Calculations on WTa (space group Cmmm, orthorhombic) with r²SCAN yield an average volume per atom of 16.8 A^3/atom.